## Rh2GeS5 (P-1)
r²SCAN+rVV10 results
volume: 18.4 Å^3/atom

## LiAlCr4S8 (F-43m)
r2SCAN meta-GGA results
maximum magnetic moment on an individual atom: 2.74 Bohr magnetons
net magnetization: 0.00 T
magnetic energy difference ΔE = E_other − E_FM (lowest-energy other order): -4 meV per magnetic atom

## VCoY2N4 (C2/m)
HSE06 hybrid DFT results
calculated direct gap E_g^dir: 0.90 eV
mass density: 6.09 g/cm^3

## MnCdO3 (Pnma)
r²SCAN+U results
remark: the magnetic order is undecided
magnetization M: 0.60 μB/atom